HfNb6Mo2 (C2/m) by r2SCAN -> minimum nearest-neighbour distance 2.720 Å
BiO2 (P-1), Pd substituting for Bi (6-fold site), 1 in 12 by mBEEF -> cell spin magnetic moment 1 μB, highest spin magnetic moment among all atomic sites 0.163 μB
CuAg2Co (P3m1), cadmium on the copper site (next to 3 Ag, 3 Co and 6 Cu), 8.33% Cd by r2SCAN (remark: doubtful: the cells may differ in a second way, such as a distortion that only some of them made, so their differences needn't come from the stated change) -> density of states N(E) averaged over approximately E_F ± 0.4 eV 0.472 states/eV per atom, spin polarization ratio near the Fermi energy -42.40 %, cell spin magnetic moment 22.75 μB
Nb2Ta4C3 (P3m1), neutral boron interstitial, 36-atom cell by revTPSS -> density of states N(E) averaged over approximately E_F ± 0.4 eV 0.333 states/eV per atom
SnY3Te2 (Immm) by r2SCAN -> density of states N(E) averaged over approximately E_F ± 0.4 eV 0.327 states/eV per atom
InMnTi2 (P4/mmm) by r2SCAN -> a 3.079 Å, length of lattice vector c 6.713 Å, ρ 6.929 g/cc, ⟨d_NN⟩ 2.668 Å, minimum nearest-neighbour distance 2.576 Å
Ir2Co2PtAl5 (P-1), Ga substituting for Al (next to 6 Al, 3 Co, 4 Ir and 1 Pt), 1 in 15 by PBEsol -> density of states N(E) averaged over approximately E_F ± 0.4 eV 0.367 states/eV per atom
ZrSnO4 (I-4m2) by MACE-MPA-0 (machine-learned potential) -> average volume per atom 14.7 Å³/atom
NbNaK2Se4 (I-42m) by HSE06 -> calculated band gap 2.39 eV
NbHf2Te2 (I4/mmm), neutral hafnium antisite on the tellurium site, 25-atom cell by r2SCAN+D3(BJ) -> density of states N(E) averaged over approximately E_F ± 0.4 eV 0.498 states/eV per atom
Zr3Ti5Co2Ag6 (I4mm) by PBEsol (remark: doubtful: it relaxed to a cell whose proportions differ from the given one's by over 8%) -> heat of formation -0.09 eV/atom
Ag2K2GeSe4 (010) (Fddd), 10.2 Å film by HSE06 -> ionization potential (IP) 5.80 eV
HfTiSe3Te (Pm), neutral Se vacancy (site 1 of 3), 24-atom cell by rVV10 -> density of states N(E) averaged over approximately E_F ± 0.4 eV 0.508 states/eV per atom
CuBS2 (I-42d), Fe substituting for Cu, 1 in 8 by r2SCAN -> substitutional energy 0.67 eV
Zn4AuPt3 (P4/mmm) by SevenNet-l3i5 (machine-learned potential) -> B_0 162 GPa
RuSrP2O8 (C2/m), arsenic on the phosphorus site, 1 in 6 by LDA -> cell spin magnetic moment 6 μB, highest spin magnetic moment among all atomic sites 1.320 μB
CuRb2Cl2Br2 (001) (Cmce), 3.6 Å film by LDA -> net magnetic moment μ 0.14 μB/atom
CuFeO (110) (P4/nmm), 8.0 Å film by PBEsol (remark: not the ground state) -> net magnetic moment μ 1.19 μB/atom
In2Au5Sb2 (11-20) (P-3m1), 8.2 Å film by PBEsol -> work function 4.36 eV
Cu2AuLa2 (P4/mbm), zinc on the copper site, 1 in 12 by HSE06 (remark: doubtful: it includes the strain energy of another functional's geometry) -> substitutional energy 0.02 eV
Mo3NbS4Se4 (Pmm2), antimony on the selenium site (next to 3 Mo), 1 in 8 by r2SCAN -> density of states N(E) averaged over approximately E_F ± 0.4 eV 0.469 states/eV per atom
GaAgMg2Se4 (I-42m) by MS2 -> electron band mass 0.17 m_0
WTaS3Te (P1), neutral tungsten antisite on the sulfur site (site 5 of 6), 24-atom cell, from the pure elements by LDA (remark: doubtful: it includes the strain energy of another functional's geometry) -> defect formation enthalpy ΔH_f 4.70 eV
Ba2SeH2 (I4/mmm) by PBEsol -> Voigt–Reuss–Hill shear modulus 18.76 GPa, VRH Young's modulus 48.35 GPa, elastic constant C11 80.23 GPa, elastic constant C12 15.24 GPa, elastic constant C13 22.56 GPa, elastic constant C33 62.50 GPa